Computed values

RPBE on rescaled r2SCAN geometries run on RuO2 [P42/mnm], Cl trapped at a vacancy of Ru (remark: not checked against measurements; run without spin, though r2SCAN would give the crystal moments) finished: log10 of the vacancies per host atom needed to trap half of the Cl (100 °C) = -34.5, log10 of the vacancies per host atom needed to trap half of the Cl (400 °C) = -19.2, log10 of the vacancies per host atom needed to trap half of the Cl (800 °C) = -12.2
r2SCAN+rVV10 run on Cp2Ru on the clean GaP(110) surface, undissociated, 0.80 molecules/nm² (remark: this method missed its lab check) finished: adsorption energy (negative if bound) = -0.70 eV
DFT-HSE06 run on β-SiC, point defect Ag(Si), N↑ − N↓ equivalent to 2 μB at q = -1 and 1 μB at q = -2 (remark: the spin is unsure; such barriers missed their lab check, and real ones can be far lower) finished: classical capture barrier from the configuration-coordinate curves (electron capture at charge -1) = 0.01 eV, Marcus capture barrier (electron capture at charge -1) = 0.01 eV
HSE06 on r2SCAN geometries run on amorphous ternary oxide containing indium and zinc in a mole ratio of 1 to 1, O atom (bonded to 2 In and 2 Zn; 3.26 Å from the defect) at an O vacancy (charge +2; the missing O was bonded to 4 In; nearest metals In at 1.7 Å, In at 2.5 Å, In at 2.7 Å, In at 2.7 Å and Zn at 3.5 Å) (remark: such values missed their lab check; a learned potential made the glass; the structure isn't a minimum in HSE06) finished: quadrupole coupling C_Q of ¹⁷O = 2.44 MHz
r2SCAN+rVV10//rev-vdW-DF2 run on HN(CH3)2 adsorbed on Al/Ru-terminated RuAl(110) (remark: the same calculation in rev-vdW-DF2 missed its lab check; the slab's lower magnetic state isn't used) finished: adsorption energy (negative if bound) = -1.41 eV, formation energy (against CH4(g), NH3(g) and H2(g)) = 0.70 eV
DFT-r2SCAN run on ZrO2, polar orthorhombic phase (Pca21), (101) film, biaxial strain ε = 0%, uniform switching, spacer layer becoming polar and polar layer becoming spacer (remark: not checked against measurements) finished: spontaneous polarization (half the charge switched along c) = 51.7 μC/cm²
HSE06 on r2SCAN geometries run on amorphous In-Ga-Zn-O (In:Ga:Zn = 2:3:1), Ga atom (bonded to 5 O at 1.81 to 2.00 Å), defect-free, melt-quenched sample 3 (remark: such values missed their lab check; a learned potential made the glass) finished: quadrupole coupling C_Q of ⁷¹Ga = -12.9 MHz
RPBE ΔSCF on r2SCAN+rVV10 geometries run on bare Ta(110) slab, surface Ta atom (bonded to H and 10 Ta, and to 2 C of the adsorbate; 0.1 Å above the adsorbate-free surface's top heavy atom) beside reacted ZnEt2 (split into C2H5Zn (on Ta) and C2H5 (on Ta)), coverage 0.81 × 10¹⁴ cm⁻² (remark: its lab check passed, but had no case like this; other products may be lower) finished: core-level Ta 4f7/2 binding energy (from the Fermi level, calibrated to one measured line) = 22.09 eV, core-level Ta 4f7/2 binding-energy shift (relative to the substrate's own line) = 0.53 eV
LAK on r2SCAN geometries run on amorphous In-Ga-Zn oxide (In:Ga:Zn = 1:3:6), In atom (bonded to 5 O; 3.35 Å from the defect) at interstitial H (charge -1; as H on metal; nearest metals Zn at 1.6 Å, Zn at 1.8 Å, Zn at 2.6 Å, Ga at 2.9 Å and Ga at 3.4 Å) (remark: such values missed their lab check, which had only other elements; a learned potential made the glass; usually not the lowest form at this charge; includes a lasting rearrangement of the glass) finished: quadrupole coupling C_Q of ¹¹⁵In = 328 MHz
r2SCAN+rVV10 run on β-Si3N4(0001) with surface densities of 6.0 nm⁻² for NH2 and 6.0 nm⁻² for NH, band of the Si-N stretch of NH2 bonded to Si (2 modes per cell) at the reacting site after the step N-H* + Si(nPr)(OMe)3 → N-Si(nPr)(OMe)2* + MeOH, A_cell = 1.5 nm² (remark: the product may have lower forms) finished: mean length of the stretching bonds = 1.725 Å, Cartesian force constant between the bond's two atoms (along the bond) = 20.3 eV/Å²
RPBE//rev-vdW-DF2 run on N2H4* → NH2NH* + H* on Ir(211) at a MeCp precoverage of 1.6 nm⁻², lateral cell area: 1.82 nm² (remark: any barrier to entering the layer is left out) finished: energy of the transition state relative to the gas-phase reactant = -0.10 eV
harmonic transition-state theory on RPBE//rev-vdW-DF2 run on the reaction Ti(N(CH3)2)2Cl2* + SiI3* → Ti(N(CH3)2)2Cl* + SiClI3* on Si-terminated C49-TiSi2(021) (axes a < c < b) (remark: the surface itself rearranges; an adsorbate has partly split; further bonds break past the saddle) finished: log10 of the forward rate constant in s⁻¹ (200 °C, per site at unit coverages) = 2.6, log10 of the forward rate constant in s⁻¹ (300 °C, per site at unit coverages) = 4.4, log10 of the forward rate constant in s⁻¹ (400 °C, per site at unit coverages) = 5.7
rev-vdW-DF2 run on HCO adsorbed on Si-terminated Mo3Si(110) precovered with 11.1 C per nm², 1.35 nm² cell (remark: the surface itself rearranges; the layer rearranges into a lower form than its reference; the layer has a lower arrangement that the search missed; may include a further rebuilding of the surface) finished: net Bader charge on the adsorbate = -1.57 e, work function change on adsorption = -0.02 eV, highest harmonic wavenumber of the adsorbate = 3008 cm-1
RPBE on rescaled r2SCAN geometries run on OsSi [Pm-3m], substrate-free layer, 1.46 nm thick, parallel to the (110) plane, thickness of 7 atomic planes finished: density of states at the Fermi level = 0.387 states/(eV atom)
r2SCAN+rVV10 run on clean copper (100) surface, reaction NH3 → NH2* + H* (dissociative adsorption), lateral cell area of 1.01 nm² (remark: this method missed its lab check on barriers) finished: activation barrier (from the adsorbed state) = 1.40 eV, transition-state energy (relative to the separated reactants) = 0.51 eV, reverse barrier = 1.16 eV
r2SCAN+rVV10 run on GaEt3 adsorbed on bare MgO(100), undissociated, 0.71 molecules/nm² finished: net Bader charge on the adsorbate = -0.21 e, vacuum level shift on adsorption = 0.41 eV